Computed values

DFT-r2SCAN run on monoclinic ordered Ge0.5Si0.5O2 in No. 5 finished: density = 3.49 g/cm3, energy above the convex hull of competing phases = 46 meV/atom, cohesive energy of the solid = 5.69 eV/atom
DFT-PBEsol run on HfTiIr2Pt4 in I4/mmm finished: K0 = 282 GPa